Crystal; Symmetry; Case; Theory; Remark; Energy of formation [eV/atom]
Sr2PdGa3; Fmmm; -; BEEF-vdW; -; -0.56
ordered Cd0.6Hg0.4Se0.8Te0.2; R3m; -; PET-OMAD-S+D3(BJ) (machine-learned potential); -; -0.29
Ru6In5Sn; Cmmm; -; PET-OMat-S (machine-learned potential); -; 0.07
Rb2PdPtO4; C2; C2 order; r2SCAN meta-GGA; -; -1.02
Ag2SbAsSe4; Imma; -; DFT (PBEsol); -; -0.13
WTeO6; P3; -; DFT-LDA; doubtful: it includes the strain energy of another functional's geometry; -1.77
HfCrIr2; P2/m; -; PET-OMat-S (machine-learned potential); -; -0.48
In6Ga2N; Fm-3m; -; revTPSS; doubtful: it includes the strain energy of another functional's geometry; 0.23
NbAuGa; P63/mmc; -; DFT (PBEsol); -; -0.24
C5H4N2O3Te2; P-1; -; DFT-LDA; doubtful: it includes the strain energy of another functional's geometry; -0.37
Ag2HgGeS2Te2; Ama2; -; DFT (PBEsol); -; -0.11
Sc4TiMnCu6; P-3m1; -; r2SCAN meta-GGA; -; -0.16